Calculated properties

Within PBEsol, antipolar orthorhombic (Pbca) HfO2 with Si on 6.25% of the cation sites and Ti on 6.25% of the cation sites (stress-free, one quasi-random Hf28Si2Ti2O64 cell) (remark: not checked against measurements) is found to have a shortest pseudocubic lattice parameter of 4.948 Å, a median of the three pseudocubic lattice parameters of 5.033 Å and a largest pseudocubic lattice parameter of 5.167 Å. Within HSE06-D3(BJ)//r²SCAN+rVV10 with a ωB97M-V cluster correction, the etch step (*O)3Si(OH) + H2O(g) → (*O)2Si(OH)2 + *OH (H2O breaking the Si-O back bond, with a neighbouring group of the surface as the proton's relay) on SiO₂ (amorphous, free surface OH: 1.4 nm⁻²) (initial coordination shell of the reacting Si: 4 O at 1.62, 1.64, 1.64 and 1.66 Å, scissile bond 1.64 Å, supercell area 1.45 nm²) (remark: not checked against measurements; one patch of a glass that a learned potential made; one site of one small amorphous model; the surface is metastable, as it has a lower form) is found to have an E_ads of the reactant (negative if bound) of -1.04 eV. the aqueous cleavage of the Ge-Ge bond of Ge(GeH3)(OH)2-GeH3 (a cluster model of germanium) by OH⁻ (no further explicit waters, etchant at 1 mol/L, associative path) was studied in ωB97M-V/C-PCM//B3LYP-D4 (remark: this method missed its lab check; with so few waters the separated reactants lie too high, so the etchant seems too reactive), where its Gibbs energy change ΔG for forming the prereaction complex from the separated reactants at 25 °C equals -47.1 kJ mol⁻¹, its ΔG‡(TS1) vs. separated reactants (Ge–O formation + H transfer, 25 °C) equals -19.0 kJ mol⁻¹, its relative Gibbs energy of intermediate 1 (adduct, 25 °C, separated reactants = 0) equals -48.5 kJ mol⁻¹, its G(TS2) − G(separated reactants) for the Ge–Ge bond-breaking step at 25 °C equals -40.8 kJ mol⁻¹, its Gibbs energy of the 2nd intermediate with respect to the infinitely separated reactants at 25 °C (bond ruptured, new group attached to the centre) equals -48.5 kJ mol⁻¹ and its G_rel of the 3rd TS (H transfer, T = 25 °C, zero at separated reactants) equals -8.4 kJ mol⁻¹. The vacancy-Sn pair (V_{Ga}–Sn_{Ga}) in zinc-blende GaAs (charge -1, spin 1/2, about C1 symmetry, nucleus: As with 3 Ga at 2.42 to 2.45 Å, 3.65 Å from the atom with the most spin) was studied in PBEsol on HSE06 geometries (remark: probably depends on the cell's size; sensitive to the k-mesh), where its eQV_zz/h at the ⁷⁵As nucleus equals -42.0 MHz and its Voronoi spin population of the atom equals 0.055 electrons. the reaction Ni(acac)2* → Ni(CH3C(O)CHC(CH2)O)(acac)* + H* on Ni/Si-terminated NiSi(111) precovered with 3.9 CH3 per nm² (1.54 nm² cell, acac: acetylacetonate) was studied in harmonic transition-state theory on r²SCAN+rVV10//rev-vdW-DF2 (remark: the same calculation in rev-vdW-DF2 missed its lab check on clean surfaces' barriers; any barrier to entering the layer is left out; may be too fast, as any rise to the separated fragments isn't counted), where its decadic logarithm of the reactive sticking coefficient at 300 °C in the absence of blocking by the layer equals -2.6. An Os atom occupying a Ge lattice site (Os_{Ge}) in tetragonal GeO₂ (charge 0, spin 1, about D2h symmetry, nucleus: Ge with 6 O at 1.86 to 1.91 Å, 3.46 Å from the atom with the most spin, mean of 4 alike) was studied in HSE06 (remark: the isotropic part lacks core polarization), where its ⁷³Ge Fermi contact hyperfine interaction equals -3.25 MHz and its ⁷³Ge dipolar hyperfine constant T (A∥ = a_iso + 2T) equals -0.21 MHz. Within r2SCAN, C on O's site with added H near the interface of amorphous HfO2 on amorphous In2O3 (6.4 Å into the amorphous In2O3 from interface 1) (remark: one site in one model; includes a wider rearrangement of the stack; an unsure charge correction; not checked against measurements) is found to have an E_bind of H (isolated-atom reference, positive = stable against loss of the atom), same charge +5 with and without the atom of 4.37 eV and an E_bind of H (isolated-atom reference, positive = stable against loss of the atom), same charge +4 with and without the atom of -0.50 eV. Within r²SCAN+rVV10, the reaction Si-N + HBr → Si-Br + H-N of one molecule with one Si-N bond in amorphous SiBCN with 8% H (modelled as Si28B24N54C8H10) (at one 1.78 Å bond picked for a low transition state, with the attacked Si bonded to 3 N and 1 C, and the leaving N to 3 Si at angles of 107° and 119° to the bond) (remark: the glass is a bond-switching model; other bonds change too; this glass's gap and easiest reactions may be those of defects; the molecule splits at another bond first; the attacked bond doesn't fully break) is found to have a ΔZPE of reaction (vs. free molecule + bare glass) of 0.16 eV. a regular Si–Si bond carrying 2 additional H atoms, near the SiO₂/Si-strained Si₀.₅Ge₀.₅(001) interface (1.6 Å from interface 1 on the Si₀.₅Ge₀.₅ side) was studied in TASK (remark: one site in one model; one charge is only metastable; the passivant doesn't stay bonded at the defect; the defect moves or rebonds away from this site; its rebonding leaves an atom further out short of a bond; its depth differs with its charge; the same calculation in HSE06 missed its lab check), where its +2/+1 trap level above the Si₀.₅Ge₀.₅ valence band edge equals -0.78 eV. Within LAK ΔSCF on r²SCAN geometries, an In atom (neighbours O at 2.14, 2.20, 2.20, 2.34 and 2.41 Å; H at 1.79 Å; nearest metal In at 3.18 Å; 1.79 Å from the defect) at an O vacancy holding two H (charge 0; as two H on metals; the missing O was bonded to 3 In; nearest metals In at 2.2 Å, In at 2.3 Å, In at 2.4 Å, In at 3.2 Å and In at 3.2 Å) in In₂O₃ in the amorphous phase (remark: not checked against measurements; a learned potential made the glass) is found to have a XPS chemical shift ΔEb of the In 3d level relative to its mean in the defect-free film of 0.09 eV. Within DD-PBE0 on r²SCAN geometries, an extra Ni atom in amorphous La2O3 (charge +2, mean over cells) (remark: not checked against measurements; a learned potential made the glass; an electronic state is unsure; may be too low, as a lower state was found) is found to have a diffusion barrier for 10 Å of travel starting at the global-minimum site of 2.87 eV. Within TASK, an interface-adjacent H interstitial at the coherent In₀.₅Ga₀.₅P/GaAs(001) heterointerface (z = 7.1 Å into GaAs from interface 1, at charge +1 1 As and 1 Ga neighbours, at charge -1 1 Ga neighbours) (remark: one site in one model; a metastable level in HSE06; the same calculation in HSE06 missed its lab check) is found to have a +1/0 trap level above the GaAs valence band edge of 1.21 eV and a 0/-1 trap level above the GaAs valence band edge of 0.34 eV. Within LDA, perovskite SrHfO₃ with 2 substitutional Er_Hf and 1 V_O in 8 formula units (lowest-energy config. found, stress = 0, SG Pm, pseudocubic a ≤ b ≤ c, single domain, 0 K, const. strain) (remark: the same calculation in r2SCAN+rVV10 missed its lab check) is found to have a smallest principal value of the zero-frequency dielectric tensor of 23.0, a principal static dielectric constant ε2 (ε1 ≤ ε2 ≤ ε3) of 25.3 and a maximum principal static relative permittivity of 30.9. Within ωB97M-V/SMD//B3LYP-D4 with 12 explicit outer waters and a learned potential's vibrations, the aqueous conversion of [Y(NH2O)(H2O)6]²⁺ (dodecahedral, singlet, ligand bound by 1 O on N and 1 amine N) to [Y(NH2OH)(OH)(H2O)7]²⁺ (tricapped trigonal prismatic, singlet, ligand bound by 1 O on N, protonated at amine N) (balanced by liquid water; ligand, in any protonation state: hydroxylamine) (remark: not checked against measurements; unsure by about 10 kJ/mol) is found to have a ΔG°(25 °C) of 28.0 kJ mol⁻¹. Within ωB97M-V//ωB97X-D3(BJ), the gas-phase ion-pair formation e⁻ + Y(NH2)(OEt)2 → Y(OEt)2⁺ + NH2⁻ + e⁻ (remark: not checked against measurements) is found to have a thermodynamic energy threshold E_thr at 0 K of 8.77 eV. One impact of a neutral 50 eV Ar atom on Si(100)-(2×1):F with one F per dimer Si atom (θ = 55°, impact parameters 1.84 Å to F at 1.5 Å above the top and 1.23 Å to F at 1.5 Å above the top, T = 0 K, depth z positive into the slab from the highest host atom, z < 0 above it) was studied in r²SCAN molecular dynamics (remark: one trajectory, not a mean), where its increase in potential energy at t = 26.2 fs equals 1.31 eV, its increase in potential energy at t = 30.5 fs equals 2.73 eV, its increase in potential energy at t = 42.4 fs equals 12.17 eV, its increase in potential energy at t = 53.2 fs equals 11.03 eV, its increase in potential energy at t = 107.4 fs equals 24.67 eV and its increase in potential energy at t = 257 fs equals 27.27 eV. Within TASK on r²SCAN geometries, cubic SiC (3C, F-43m) with 3.12% of the silicon atoms replaced by sulfur (1.5×10²¹ cm⁻³) (ordered neutral dopants, r2SCAN lattice parameters of the pristine host, site symmetry 3m, spin-orbit coupling neglected) (remark: not checked against measurements; the conduction band edge is ill-defined) is found to have a ΔE of the lowest split CBM level (doped minus undoped) of -1.036 eV, a spectral weight carried by the lowest level arising from the conduction-band-edge splitting of 12 %, an E(2nd-lowest split CBM level, doped) − E_CBM(undoped) of 0.045 eV, a Bloch spectral weight of the next-to-lowest level of the split CB edge of 66 %, an energy shift due to doping of the third-lowest-lying level of the split conduction band bottom of 0.480 eV and a spectral weight of the third-lowest split conduction-band-edge level of 10 %. Within rev-vdW-DF2, Al(CH₃)₂_ad on the RhAl(110) facet terminated by both Al and Rh and already bearing CH₂CHCH₂ at a surface density of 3.0 nm⁻² (slab area 1.01 × 10⁻¹⁴ cm² per cell) (remark: this method missed its lab check on clean surfaces) is found to have a formation energy relative to Al(s), CH₄(g) and H₂(g) of -0.23 eV and a change in adsorbate binding energy from the clean surface (positive = weakened, negative = strengthened) of -0.11 eV. The H-In pair (Hᵢ–In_{Hf}) in monoclinic HfO₂ (charge -1, spin 1/2, about C1 symmetry, nucleus: O with 4 Hf at 2.12 to 2.28 Å, 2.14 Å from the atom with the most spin) was studied in HSE06 (remark: this charge is never the stable one), where its ¹⁷O A-tensor eigenvalue of smallest magnitude equals 3.28 MHz, its intermediate-magnitude principal value of the ¹⁷O hyperfine tensor equals 4.87 MHz, its ¹⁷O HFC principal value Aii (greatest in magnitude) equals -16.8 MHz and its core contribution to the ¹⁷O Fermi contact term equals 3.91 MHz. gaseous SiMe3(O2CH) (name: (formato)trimethylsilane) was studied in binary-encounter-Bethe (BEB) theory on G0W0 levels//ωB97X-D3(BJ) (remark: not checked against measurements), where its Maxwellian-averaged ionization rate coefficient at an electron temperature of 2 eV equals 2.3e-16 m³/s, its Maxwellian-averaged ionization rate coefficient at an electron temperature of 3 eV equals 2.4e-15 m³/s, its Maxwellian-averaged ionization rate coefficient at an electron temperature of 5 eV equals 1.9e-14 m³/s and its Maxwellian-averaged ionization rate coefficient at an electron temperature of 10 eV equals 1.1e-13 m³/s. Within r²SCAN+rVV10, the etch step *Al + *OH + HF(g) + HF(g) → *Al-F + HF(g) + H2O(g) (HF turning OH into H2O, with a second HF as the proton's relay) on hydroxyl-terminated α-Al₂O₃(0001) with 15.3 bridging OH groups per nm² (periodic surface cell, 1.37 nm² in area) (remark: a surface atom is also pulled from its site) is found to have a length of the newly formed Al-F bond in the product of 1.67 Å. diffusion of the interstitial B along the (211) twin boundary in θ-CuAl2 was studied in r2SCAN (remark: not checked against measurements), where its defect segregation energy, E_seg, from the CuAl₂ bulk to the boundary (negative for attraction) equals -0.62 eV. The P-C pair (P_{In}–C_{P}) in zinc-blende InP (charge -1, atom: In with 1 C at 2.32 Å and 3 P at 2.58 to 2.59 Å, 2.3 Å from the defect) was studied in r2SCAN, where its ground-state Bader charge of In equals 0.90 e and its Δq_Bader(In) relative to the pristine bulk equals 0.08 e. Within a mean-field microkinetic model on optB88-vdW//rev-vdW-DF2 (worse than guessing on published processes), the thermal ALD cycle Co(CH₂CHCH₂)(CO)₃ → purge → SiHCl₃ → purge → H₂ → purge for CoSi₂ on the Si-terminated (111) surface of CoSi₂ (doses: 10 Pa for 2 s then 100 Pa for 10 s then 100 Pa for 10 s, with 5 s purges) (remark: this model missed its lab check; growth from the precursor alone may be false; the model has no sink for the precursor's carbon, so any that stays limits growth; saturation is unsure, as dense layers rebuild the surface; no growth of CoSi2, with solid C favoured; that may be false, as this functional puts deposition too far uphill) is found to have a net growth per cycle of cobalt at a deposition temperature of 100 °C of 0.00 atoms/nm² and a net growth per cycle of silicon at a deposition temperature of 100 °C of 0.00 atoms/nm².